r2SCAN gives CuAgBaSe₂ [Cmme] a direction-averaged hole mass m_h (harmonic mean) of 0.577 m0. PBEsol predicts that BiBa₄I₅ [Immm] has a heat of formation of -1.77 eV atom⁻¹.